DFT results

r2SCAN run on monoclinic Pb₈BiIn₁₅O₄₀ [Cm, no. 8], (100) slab finished: surface energy = 0.91 J/m2
r2SCAN run on CeCu2In [Fm-3m], (310) surface finished: surface energy = 1.18 J/m2
r2SCAN run on monoclinic V₃W₄Mo₄ [C2/m, no. 12], (710) slab finished: surface energy = 3.36 J/m2
r2SCAN+rVV10 run on tetragonal Li₂SrGeSe₄ [I4̄2m, no. 121], (110) slab finished: surface energy = 0.56 J/m2
r2SCAN+rVV10 run on monoclinic Pb₁₅FeS₄₈ [Cm, no. 8], (201̄) slab finished: surface energy = 0.17 J/m2
r2SCAN+U run on NiSb2O4 [P42/mbc], (210) surface finished: surface energy = 0.50 J/m2
r2SCAN run on hexagonal Zr₅Sb₃Se [P6₃/mcm, no. 193], (101̄1) slab finished: surface energy = 0.95 J/m2
r2SCAN+D4 run on trigonal SbTe₂ [P3̄m1, no. 164], (112̄0) slab (remark: perhaps lowered by a distortion) finished: surface energy = 0.24 J/m2
r2SCAN run on triclinic Sr₈Zr₇VO₂₄ [P1̄, no. 2], (010) slab finished: surface energy = 1.36 J/m2
r2SCAN+rVV10 run on trigonal Nd₆Ge₃S₁₄ [P3, no. 143], (101̄0) slab finished: surface energy = 0.69 J/m2
r2SCAN+rVV10 run on monoclinic Hf₂Zr₂N₃ [C2/m, no. 12], (101) slab finished: surface energy = 2.00 J/m2
r2SCAN run on triclinic Zn₁₅PdO₁₆ [P1, no. 1], (010) slab finished: surface energy = 1.04 J/m2
LDA run on tetragonal Zr₂Ge [I4/mcm, no. 140], (211) slab finished: surface energy = 2.12 J/m2
PBEsol run on rhombohedral Sc₂N [R3̄m, no. 166], (0001) slab finished: surface energy = 1.43 J/m2
r2SCAN run on orthorhombic WReB [Fmmm, no. 69], (130) slab finished: surface energy = 3.08 J/m2
r2SCAN+rVV10 run on La2Sc3Ga4 [P21/c], (031) surface finished: surface energy = 1.42 J/m2
r2SCAN run on orthorhombic Ni₉GaB₈ [Cmcm, no. 63], (010) slab, non-spin-polarized finished: surface energy = 2.04 J/m2
r2SCAN run on tetragonal LiSc₄Pt₃ [I4/mmm, no. 139], (001) slab finished: surface energy = 1.36 J/m2
r2SCAN run on cubic GdRh₂ [Fd3̄m, no. 227], (111) slab finished: surface energy = 1.87 J/m2
r2SCAN run on orthorhombic LaSBr [Pbca, no. 61], (010) slab finished: surface energy = 0.29 J/m2
r2SCAN run on hexagonal RuB [P6̄m2, no. 187], (213̄1) slab finished: surface energy = 3.05 J/m2
r2SCAN run on LuRhSn [P-62m], (10-11) surface finished: surface energy = 1.38 J/m2
r2SCAN run on orthorhombic C₆H₅N₃ [Pna2₁, no. 33], (110) slab finished: surface energy = 0.07 J/m2
r2SCAN+rVV10 run on face-centered cubic Rh, (111) slab finished: surface energy = 2.68 J/m2
r2SCAN run on tetragonal VO(PO₄) [P4/nmm, no. 129], (001) slab finished: surface energy = 0.07 J/m2
r2SCAN run on tetragonal Hf₃Ge [P4₂/n, no. 86], (100) slab finished: surface energy = 2.00 J/m2
r2SCAN run on Ba2Y2O5 [Pbam], (010) surface finished: surface energy = 0.57 J/m2
r2SCAN run on SrNi2Ge2 [I4/mmm], (001) surface, no spin finished: surface energy = 1.08 J/m2
r2SCAN run on tetragonal LaBiTe [P4/nmm, no. 129], (111) slab finished: surface energy = 0.51 J/m2
r2SCAN run on La2Sc2O5 [Imma], (031) surface finished: surface energy = 1.25 J/m2
r2SCAN run on hexagonal Ni₃GaSn₂ [P6/mmm, no. 191], (202̄1) slab, non-spin-polarized finished: surface energy = 1.22 J/m2
r2SCAN+rVV10 run on orthorhombic HfSnO₃ [Amm2, no. 38], (011) slab (remark: perhaps lowered by a distortion) finished: surface energy = 0.93 J/m2